Simulation summary

Calculations on NaLiCe2Br8 (P2/m, no. 10) with r²SCAN+U shifted to the HSE06 gap yield a threshold energy for direct absorption of 1 per micrometer of 5.65 eV, a calculated energy difference ΔE (absorption onset minus band gap) of 1.17 eV, a threshold energy for direct absorption of 10 per micrometer of 6.60 eV, a coefficient of direct absorption for 589 nm light of 0.00 per μm and a maximum theoretical PV efficiency for a 0.5-micrometer-thick absorber (direct absorption only) of 0.0 %.
Calculations on C10H10Cl4N4Zn (C2/c) with r²SCAN+rVV10 shifted to the HSE06 gap yield a threshold energy for direct absorption of 1 per micrometer of 4.81 eV, a calculated energy difference ΔE (absorption onset minus band gap) of 0.12 eV, a threshold energy for direct absorption of 10 per micrometer of 4.99 eV, a coefficient of direct absorption for 589 nm light of 0.00 per μm and a maximum theoretical PV efficiency for a 0.5-micrometer-thick absorber (direct absorption only) of 0.0 %.
Calculations on KS2 (I-42d, no. 122) with r²SCAN+rVV10 shifted to the HSE06 gap yield a threshold energy for direct absorption of 1 per micrometer of 3.19 eV, a calculated energy difference ΔE (absorption onset minus band gap) of 0.07 eV, a threshold energy for direct absorption of 10 per micrometer of 3.75 eV, a coefficient of direct absorption for 589 nm light of 0.00 per μm and a maximum theoretical PV efficiency for a 0.5-micrometer-thick absorber (direct absorption only) of 2.8 %.
Calculations on KNaLaBiO5 (P4/nmm, no. 129) with r²SCAN shifted to the HSE06 gap yield a threshold energy for direct absorption of 1 per micrometer of 2.93 eV, a calculated energy difference ΔE (absorption onset minus band gap) of 0.18 eV, a threshold energy for direct absorption of 10 per micrometer of 3.58 eV, a coefficient of direct absorption for 589 nm light of 0.00 per μm and a maximum theoretical PV efficiency for a 0.5-micrometer-thick absorber (direct absorption only) of 5.1 %.
Calculations on C12H9ClN2O4 (P-1, no. 2) with r²SCAN+rVV10 shifted to the HSE06 gap yield a threshold energy for direct absorption of 1 per micrometer of 3.53 eV, a calculated energy difference ΔE (absorption onset minus band gap) of 0.07 eV, a threshold energy for direct absorption of 10 per micrometer of 3.68 eV, a coefficient of direct absorption for 589 nm light of 0.00 per μm and a maximum theoretical PV efficiency for a 0.5-micrometer-thick absorber (direct absorption only) of 1.1 %.
Calculations on Cs2NaFeH6 (P-3m1, no. 164) with r²SCAN shifted to the HSE06 gap yield a threshold energy for direct absorption of 1 per micrometer of 3.96 eV, a calculated energy difference ΔE (absorption onset minus band gap) of 0.64 eV, a threshold energy for direct absorption of 10 per micrometer of 5.72 eV, a coefficient of direct absorption for 589 nm light of 0.00 per μm and a maximum theoretical PV efficiency for a 0.5-micrometer-thick absorber (direct absorption only) of 0.2 %.
Calculations on C10H10Cl6OZr (P-1, no. 2) with r²SCAN+rVV10 shifted to the HSE06 gap yield a threshold energy for direct absorption of 1 per micrometer of 3.71 eV, a calculated energy difference ΔE (absorption onset minus band gap) of 0.03 eV, a threshold energy for direct absorption of 10 per micrometer of 3.78 eV, a coefficient of direct absorption for 589 nm light of 0.00 per μm and a maximum theoretical PV efficiency for a 0.5-micrometer-thick absorber (direct absorption only) of 0.5 %.
Calculations on YBe2B4O8(BO3) (Pna21, no. 33) with r²SCAN shifted to the HSE06 gap yield a threshold energy for direct absorption of 1 per micrometer of 7.70 eV, a calculated energy difference ΔE (absorption onset minus band gap) of 0.45 eV, a threshold energy for direct absorption of 10 per micrometer of 8.48 eV, a coefficient of direct absorption for 589 nm light of 0.00 per μm and a maximum theoretical PV efficiency for a 0.5-micrometer-thick absorber (direct absorption only) of 0.0 %.
With r²SCAN+rVV10 shifted to the HSE06 gap, we obtain for MgHF3 (P21/m, no. 11) a threshold energy for direct absorption of 1 per micrometer of 9.67 eV, a calculated energy difference ΔE (absorption onset minus band gap) of 0.09 eV, a threshold energy for direct absorption of 10 per micrometer of 10.46 eV, a coefficient of direct absorption for 589 nm light of 0.00 per μm and a maximum theoretical PV efficiency for a 0.5-micrometer-thick absorber (direct absorption only) of 0.0 %.
Calculations on HoTmO2(CN2) (P3m1, no. 156) with r²SCAN shifted to the HSE06 gap (remark: 4f levels left out) yield a threshold energy for direct absorption of 1 per micrometer of 6.09 eV, a calculated energy difference ΔE (absorption onset minus band gap) of 0.85 eV, a threshold energy for direct absorption of 10 per micrometer of 6.44 eV, a coefficient of direct absorption for 589 nm light of 0.00 per μm and a maximum theoretical PV efficiency for a 0.5-micrometer-thick absorber (direct absorption only) of 0.0 %.
Calculations on C8H12ClN3O (P-1) with r²SCAN+rVV10 shifted to the HSE06 gap yield a threshold energy for direct absorption of 1 per micrometer of 4.73 eV, a calculated energy difference ΔE (absorption onset minus band gap) of 0.08 eV, a threshold energy for direct absorption of 10 per micrometer of 4.75 eV, a coefficient of direct absorption for 589 nm light of 0.00 per μm and a maximum theoretical PV efficiency for a 0.5-micrometer-thick absorber (direct absorption only) of 0.0 %.
With r²SCAN+rVV10 shifted to the HSE06 gap, we obtain for MnAu2(CN)8·8H2O (P-1, no. 2) a threshold energy for direct absorption of 1 per micrometer of 3.64 eV, a calculated energy difference ΔE (absorption onset minus band gap) of 0.07 eV, a threshold energy for direct absorption of 10 per micrometer of 3.95 eV, a coefficient of direct absorption for 589 nm light of 0.00 per μm and a maximum theoretical PV efficiency for a 0.5-micrometer-thick absorber (direct absorption only) of 0.7 %.
Calculations on Cs3Tl3PbCl8 (R-3m, no. 166) with r²SCAN+rVV10 shifted to the HSE06 gap yield a threshold energy for direct absorption of 1 per micrometer of 4.75 eV, a calculated energy difference ΔE (absorption onset minus band gap) of 0.34 eV, a threshold energy for direct absorption of 10 per micrometer of 5.25 eV, a coefficient of direct absorption for 589 nm light of 0.00 per μm and a maximum theoretical PV efficiency for a 0.5-micrometer-thick absorber (direct absorption only) of 0.0 %.
Calculations on Bi2ZnSnO6 (P21/c, no. 14) with r²SCAN shifted to the HSE06 gap yield a threshold energy for direct absorption of 1 per micrometer of 4.14 eV, a calculated energy difference ΔE (absorption onset minus band gap) of 0.11 eV, a threshold energy for direct absorption of 10 per micrometer of 4.29 eV, a coefficient of direct absorption for 589 nm light of 0.00 per μm and a maximum theoretical PV efficiency for a 0.5-micrometer-thick absorber (direct absorption only) of 0.0 %.
With r²SCAN shifted to the HSE06 gap, we obtain for K2NdAcO4 (P2/m, no. 10) (remark: 4f levels left out) a threshold energy for direct absorption of 1 per micrometer of 4.97 eV, a calculated energy difference ΔE (absorption onset minus band gap) of 0.30 eV, a threshold energy for direct absorption of 10 per micrometer of 5.49 eV, a coefficient of direct absorption for 589 nm light of 0.00 per μm and a maximum theoretical PV efficiency for a 0.5-micrometer-thick absorber (direct absorption only) of 0.0 %.
With r²SCAN+rVV10 shifted to the HSE06 gap, we obtain for Rb3GeS3 (C2/m, no. 12) a threshold energy for direct absorption of 1 per micrometer of 3.41 eV, a calculated energy difference ΔE (absorption onset minus band gap) of 0.07 eV, a threshold energy for direct absorption of 10 per micrometer of 3.65 eV, a coefficient of direct absorption for 589 nm light of 0.00 per μm and a maximum theoretical PV efficiency for a 0.5-micrometer-thick absorber (direct absorption only) of 1.6 %.